First-principles data

At the r2SCAN meta-GGA level, KLi3 (space group #225) (remark: doubtful: the cell and its end members may not have kept one structure) shows an enthalpy of mixing ΔH_mix with respect to pure Im-3m potassium and Im-3m lithium of 175.0 meV/atom.